tetragonal Ag$_{2}$MnSnS$_{4}$ (silver manganese tin sulfide) (I$\bar{4}$), substitutional Ge on the Sn site, 1 in 4
functional: PBEsol
calculated largest energy gap near the Fermi level: 0.478 eV
calculated occupied-unoccupied gap: 0.478 eV
observed: undoped Ag2MnSnS4 (monoclinic): band gap = 2.0 eV

orthorhombic Nb$_{2}$PdPtGe$_{2}$ (niobium palladium platinum germanide) (Pmc2$_{1}$)
functional: PET-OMat-S (machine-learned potential)
G$_{H}$: 67.10 GPa
Young's modulus (Voigt–Reuss–Hill average): 179.8 GPa
max. Γ phonon freq. (computed cell): 258.6 cm^-1
formation energy referenced to the Pnma phases of NbPtGe and NbPdGe: -4.464 meV per atom
ν$_{VRH}$: 0.340
polycrystalline longitudinal sound velocity: 5.066 km s⁻¹

Ti3Nb2W2N7 (P3m1), Hf substituting for W (site 2 of 2), 12.5% Hf
functional: r2SCAN+D3(BJ)-ATM+SOC
D(E) averaged from about 0.4 eV below to about 0.4 eV above E$_{F}$: 0.382 states/eV per atom

rhombohedral Hf$_{2}$Ti$_{3}$Al$_{2}$C$_{3}$ (hafnium titanium aluminum carbide) (R$\bar{3}$m), neutral C vacancy (next to 6 Ti), 40-atom cell
functional: r2SCAN+SOC
D(E) averaged from about 0.4 eV below to about 0.4 eV above E$_{F}$: 0.374 states/eV per atom

Li3NbO4 (I4/mmm), (100) surface, 6.1 Å film
functional: r2SCAN+D3(BJ)
ionization potential (IP): 6.26 eV

hexagonal Pd$_{2}$Ni$_{12}$Ge$_{7}$ (palladium nickel germanide) (P$\bar{6}$)
functional: r2SCAN
D(E) averaged from about 0.4 eV below to about 0.4 eV above E$_{F}$: 0.412 states/eV per atom

tetragonal Al$_{2}$CO (aluminum monoxycarbide) (I$\bar{4}$2d), neutral interstitial H atom, 32-atom cell
functional: N12-SX
calculated largest energy gap near the Fermi level: 2.490 eV
calculated occupied-unoccupied gap: 0.000 eV

triclinic MoReSn$_{2}$S$_{8}$ (molybdenum rhenium tin sulfide) (P1)
functional: r2SCAN+rVV10
cell length a: 3.332 Å
b-axis lattice constant: 6.196 Å
c: 12.39 Å